DFT results

Q: What does LDA give for a (10-10) slab of hexagonal SnGe (P6_3mc) (3.7 Å film with H-terminated surfaces)?
A: The E_vac − E_CBM is 3.7 eV.